Calculated properties

According to ωB97X-D3(BJ), gaseous LuO⁺ (singlet, cation of: lutetium monoxide) has an E_ZPE of 0.060 eV and a harmonic wave number ν̃_harm of 962 cm-1.
At the DD-PBE0 on HSE06 geometries level, a H interstitial defect neighboring a vacant N site in AlN (charge -1, spin 1/2, about C1 symmetry, nucleus: N with 4 Al at 1.85 to 1.94 Å, 4.85 Å from the atom with the most spin) shows a ¹⁴N isotropic hyperfine coupling constant of 16.1 MHz, a ¹⁴N anisotropic hyperfine constant b (A∥ = a + 2b) of 1.49 MHz, an e²Qq/h (¹⁴N) of -0.31 MHz and a site spin magnetisation (Voronoi-cell integration) of 0.037 electrons.
According to r2SCAN-D4//ωB97X-D3(BJ), an intermediate of the gas-phase ligand exchange TiF4 + Al(CH3)3 → Ti(CH3)F3 + Al(CH3)2F (singlet, with both the old and the new bonds) (remark: not checked against measurements) has a H − H(separated reactants) at 298 K of -66.9 kJ/mol.
According to RPBE//rev-vdW-DF2, SiClF3 on the Si-terminated (111) surface of NiSi2 (remark: the same calculation in rev-vdW-DF2 missed its lab check) has an Ead (negative = bound) of 0.13 eV and an energy of formation from HF(g), SiH4(g), HCl(g) and H2(g) of -4.03 eV.
According to r2SCAN+rVV10//rev-vdW-DF2, the reaction CH3CO* → CH2CO* + H* on W(110) (remark: not checked against measurements) has a reaction energy E_rxn, non-interacting separate adsorbates of -0.32 eV.
According to HSE06 on r2SCAN geometries, an In atom (bonded to 6 O at 2.08 to 2.45 Å) in amorphous oxide with a metal composition of In:Ga:Zn = 5:1:6 (pristine, quenched model 3) (remark: such values missed their lab check, which had only other elements; a learned potential made the glass) has a ¹¹⁵In quadrupolar coupling constant C_Q of 241 MHz.
According to r2SCAN+rVV10, a surface N atom (bonded to 2 H and Si, and to Ir of the adsorbate; 0.3 Å above the adsorbate-free surface's top heavy atom) beside the adsorbed product of the step N-H* + Ir(acac)3 → N-Ir(acac)2* + Hacac on β-Si3N4(0001) with 6.0 NH2 and 6.0 NH per nm² (coverage 0.67 per nm²) (remark: the product may have lower forms) has a bonded N–H distance of 1.02 Å, a bonded N–Si distance of 1.81 Å and a N–Ir(ads) bond length of 2.19 Å.
According to rev-vdW-DF2, N on Se's site in free-standing monolayer 1T-HfSe2 (remark: depends on the cell's size; a lower bound, as the guest's own compounds aren't counted; not checked against measurements) has a defect formation energy in the neutral charge state, Hf-rich limit, N2 gas as the N reservoir of -1.75 eV and a defect formation energy in the neutral charge state, Se-rich limit, N2 gas as the N reservoir of 0.17 eV.
At the rev-vdW-DF2//r2SCAN+rVV10 level, the reaction OH* + EtSH → SEt* + H2O (EtSH = ethanethiol) on amorphous HfO2 with 6.7 OH per nm² (1.19 nm² cell) (remark: r2SCAN+rVV10 missed its lab check on barriers; an approximate top, which may be no true saddle; one patch of a glass that a learned potential made) shows a barrier height measured from the adsorbed state of 0.39 eV and an apparent barrier (transition state vs. separated reactants) of -0.42 eV.
At the r2SCAN-D4//ωB97X-D3(BJ) level, the SiF + Cl⁻ channel of DEA to gaseous SiFCl (remark: not checked against measurements) shows a thermochemical onset at 0 K of 1.08 eV.
According to DFT-r2SCAN, interstitial H (charge -1) in amorphous oxide of Ga and Zn in the atomic ratio 5:1 (remark: not checked against measurements; a learned potential made the glass; without the cell's charged background, about 0.2 eV higher per unit of positive charge; with the core hole its sign may differ; some sites include a lasting rearrangement of the glass; most sites probably have a lower form) has an initial-state O 1s BE shift (avg. over O within 4 Å of the defect vs. same atoms without it, avg. of 8 sites) of -0.17 eV, a defect-induced change in the average initial-state 1s binding energy of the same oxygen atoms within 4 Å of the defect (minimum across 8 sites) of -0.25 eV and an initial-state O 1s core-level shift (CLS) in binding energy, averaged over O within a 4 Å radius of the defect versus the same atoms in the pristine host, highest among 8 defect sites of -0.06 eV.
According to RPBE on rescaled rev-vdW-DF2 geometries, Br in place of one Si atom in the top plane of the Ni/Si-terminated NiSi(111) surface (axes b < a < c) (remark: the same calculation in rev-vdW-DF2 missed its lab check on pure metals; metastable, as the impurity lies lower away from the site) has an E_sub (Br from HBr(g) − ½H2(g), Si to Si(s)) of 0.35 eV and an E_segr from a like site at 4.9 Å depth to this site (negative if exothermic) of -3.27 eV.
According to DFT-HSE06, a native C interstitial neighboring B substituting for C in 4H-SiC (4H, k site of the C sublattice, charge state 0 with S = 1/2, near-Cs symmetry) (remark: this charge is never the stable one) has a net spin magnetization summed over all B sites of 0.07 electrons, a net spin magnetization summed over all C sites of 0.65 electrons and a net spin magnetization summed over all Si sites of 0.28 electrons.
At the LAK on r2SCAN geometries level, a Zn atom (bonded to 4 O; 3.84 Å from the defect) at an O vacancy holding one H (charge +1; as H on metal; the missing O was bonded to 1 In, 1 Ga and 1 Zn; nearest metals In at 1.8 Å, Zn at 2.5 Å, Ga at 2.6 Å, In at 3.2 Å and Zn at 3.4 Å) in amorphous oxide with a metal composition of In:Ga:Zn = 1:1:4 (remark: such values missed their lab check; a learned potential made the glass) shows a ⁶⁷Zn NMR quadrupolar coupling parameter C_Q of 12.2 MHz.
At the DFT-HSE06 level, chromium-doped wurtzite AlN (41.7% of cation sites) (no applied stress, one SQS realization with cell contents Al28Cr20N48) (remark: an electronic state is unsure) shows a longitudinal sound velocity v33^D of 7.56 km/s.
At the DFT-r2SCAN level, an In atom (bonded to 6 O; to 5 O without the defect; 2.58 Å from the defect) at interstitial H (charge +1; as a hydroxyl; nearest metals In at 2.5 Å, In at 2.6 Å, In at 2.6 Å, In at 2.9 Å and In at 3.1 Å) in amorphous In-Ga-Zn oxide (In:Ga:Zn = 10:1:1) (remark: not checked against measurements; a learned potential made the glass; without the cell's charged background, about 0.2 eV higher per unit of positive charge; with the core hole its sign may differ) shows an initial-state ΔBE(In 1s) vs. the In mean in the defect-free film of 0.37 eV and a change in the atom's initial-state In 1s binding energy on introducing the defect of 0.00 eV.
At the transition-state theory on RPBE with r2SCAN+rVV10's prefactor level, a single Ir adatom at an A-type step on Ir(111) with 50% Ti in the edge row, at every other site (remark: the same calculation in r2SCAN+rVV10 missed its lab check on barriers; the added element's arrangement is assumed; the prefactor is assumed, and may be tenfold off; only a scale, as the barrier is under 3 kT) shows a per-path rate constant for interlayer exchange down the step at 400 °C of 1.4e+11 s⁻¹.
At the r2SCAN+rVV10 level, tetrakis(dimethylamido)hafnium adsorbed on a full inhibitor layer of acetic acid (bound by AcOH + OH* → C2H3O2* + H2O; 5.6 per nm²) on Cu2O(100) surface bearing 5.6 bridging OH groups per nm², representing the native oxide of copper (in-plane cell area 1.43 nm²) shows a d_min(Hf_molecule–O_inhibitor) of 2.42 Å, a vertical distance of the precursor's Hf above the undisturbed layer's highest heavy atom of 1.7 Å and a Bader net charge of the adsorbate of 0.05 e.
At the HISS level, V_O + H near the interface of a-Al2O3 on a-InGa3Zn2O8 (depth in a-Al2O3 = 2.0 Å, relative to interface 1) (remark: one site in one model; includes a wider rearrangement of the stack; an unsure charge correction; a lower structure may be missing; the passivant doesn't stay bonded at the defect; not checked against measurements) shows a binding energy Eb referenced to an isolated H atom, positive for a bound state, for the Fermi level at the valence band maximum of amorphous InGa3Zn2O8 of 7.16 eV, a binding energy of H relative to a free H atom (positive if bound), Fermi level at midgap of amorphous InGa3Zn2O8 of 5.25 eV and an Eb(H) at EF = EC of a-InGa3Zn2O8 (vs. free H atom, Eb > 0 means bound) of 3.35 eV.
At the RPBE//rev-vdW-DF2 level, COOH adsorbed on Al/Ni-terminated NiAl(110) (remark: the same calculation in rev-vdW-DF2 missed its lab check) shows a formation energy taking H2O(g), CH4(g) and H2(g) as reference states of 2.17 eV.
According to LAK + Boltzmann transport with a constant mean free path, Pd2Ga (space group Pnma) (r2SCAN structure, axes b < a < c) (remark: not checked against measurements) has a three-axis average of the transverse orbital MR at a field-mean free path product of 100 T nm of 2.0 %, a three-axis average of the transverse orbital MR at a field-mean free path product of 1000 T nm of 49 %, an orbital magnetoresistance with field parallel to current (average of three axes, B times mean free path = 100 T nm) of 1.2 % and an orbital magnetoresistance with field parallel to current (average of three axes, B times mean free path = 1000 T nm) of 22 %.
At the ωB97M-V//PBE0-D3(BJ) level, the gas-phase reaction Zr(OMe)4 + H2S → Zr(OMe)3(SH) + MeOH (remark: not checked against measurements; the saddle lies below the separated products; the barrier from the reactants' complex may be much higher) shows a one-step activation enthalpy at 298 K relative to the separated reactants of 14.5 kJ/mol, a Δ‡G (one step, 298 K, 1 bar, from separated reactants) of 57 kJ/mol, a Δ‡G (one step, 500 K, 1 bar, from separated reactants) of 85 kJ/mol and a Δ‡G (one step, 700 K, 1 bar, from separated reactants) of 113 kJ/mol.
According to RPBE on rescaled rev-vdW-DF2 geometries, one Mo atom in Ru(0001) (substitutional site, top surface layer) (remark: the same calculation in rev-vdW-DF2 missed its lab check on pure metals) has a Mo_Ru defect formation energy with chemical potentials from solid Mo and solid Ru of -0.25 eV and an E_segr from a like site at 4.2 Å depth to this site (negative if exothermic) of -0.04 eV.
At the r2SCAN (VASP) level, Te substituting for As at the (111) coherent twin boundary in GaAs (space group #216) (rotational twin, +1 charge state, energy zero at its bulk site on the lower-energy side of the polar interface) (remark: not checked against measurements; uncertain by about 0.005 eV from the potential step across the fault) shows a relative energy of the site with local hexagonal stacking 1.2 Å from the fault midplane on the cation-face side of -0.036 eV, an E_site (cubic stacking, 2.1 Å from the fault midplane toward the anion face) of -0.015 eV, a site energy ΔE in a cubic stacking environment, 4.5 Å from the centre of the planar defect towards the cation-terminated face of -0.001 eV and an E_site (cubic stacking, 5.3 Å from the fault midplane toward the anion face) of 0.000 eV.
At the LAK level, MoP (space group #187) (remark: not checked against measurements) shows a ballistic conductance per unit area across the (0001) plane of 0.726 ×10¹⁵ S/m², a ballistic conductance per unit area across the (10-10) plane of 0.580 ×10¹⁵ S/m², a ballistic conductance per unit area across the (11-20) plane of 0.585 ×10¹⁵ S/m², a ballistic conductance per unit area across the (10-11) plane of 0.670 ×10¹⁵ S/m² and a mean ballistic G/A, averaged over all planes of 0.644 ×10¹⁵ S/m².
At the ωB97X-D3(BJ) level, gaseous WO(NMe2)2⁻ (doublet, anion of: bis(dimethylamido)oxotungsten) shows a minimum Hirshfeld fragment spin population ρs among the NMe₂ ligands of 0.05 and a highest Hirshfeld fragment spin population among the dimethylamido ligands of 0.07.
According to RPBE//r2SCAN+rVV10, the reaction SiH3* + H* → SiH2* + H2(g) (elimination from an adsorbed fragment; the group's H leaves with the other site's H, and its Si atom bonds to that site) at neighbouring atoms of two dimers in one row (Ge-SiH3 and Ge-H) on H-terminated Si(001)-(2×1) except at the reaction site (in-plane supercell area 2.36 nm²) (remark: not checked against measurements) has a ΔE‡ of 2.31 eV and a reverse activation energy from the adsorbed products of 1.44 eV.
According to r2SCAN+rVV10, the reaction MoOF4 → MoOF3* + F* (opening one of the surface's Si-Si bonds) on silicon (100) surface, 2×1 dimer reconstruction, with one hydrogen atom on each dimer atom (in-plane cell area 1.18 nm²) (remark: this method missed its lab check on barriers; a lower path may exist; a spin crossing wasn't calculated; a structure isn't fully relaxed) has an apparent barrier (transition state vs. separated reactants) of 0.68 eV.
At the DFT-r2SCAN level, an added Co atom in a-Al2O3 (charge q = 0, average of all cells) (remark: not checked against measurements; a learned potential made the glass; charge or spin leaves the guest in some cells) shows an overall barrier to travel 10 Å from the most stable position of 2.13 eV.
At the DD-PBE0 on HSE06 geometries level, Al on Si's site next to interstitial Cu in α-quartz SiO2 (space group P3221) (charge -1, spin 1/2, about C2 symmetry, nucleus: Al with 4 O at 1.69 to 1.75 Å, part of the defect, 2.7 Å from the atom with the most spin) (remark: this charge is never the stable one; the isotropic part lacks core polarization) shows an a_iso(²⁷Al) of 2.27 MHz and an axial part b of the aluminum-27 hyperfine interaction (A∥ = A_iso + 2b) of 0.24 MHz.
At the ωB97M-V//PBE0-D3(BJ) level, the gas-phase reaction GeMe3(NMe2) → GeMe3 + NMe2 (remark: not checked against measurements) shows an enthalpy of bond dissociation at 298 K of 314.9 kJ/mol, a ΔGr at 298 K and 1 bar of 259 kJ/mol, a ΔGr at 500 K and 1 bar of 221 kJ/mol and a ΔGr at 700 K and 1 bar of 183 kJ/mol.
According to r2SCAN+rVV10, Ge(NMe2)4 adsorbed on bare Cu(111) (coverage 1.14 per nm², intact) has a surface deformation energy of 0.22 eV, an E_def(adsorbate) of 0.63 eV, an adsorbate-surface interaction energy relative to the deformed fragments of -1.98 eV and an E_ads,nl (nonlocal dispersion part of the adsorption energy) of -0.99 eV.